Simulation summary

Compound; Symmetry; System; Functional; Remark; Result
IrRhCoCu(11-20) surface; P3m1, #156; 5.3 Å film; DFT-HSE06; doubtful: it includes the strain energy of another functional's geometry; surface energy 2.2 J/m²
Sr2SeBr2; R-3m; sheet, 1 layer; r2SCAN+D3(BJ); -; electron affinity 3.1 eV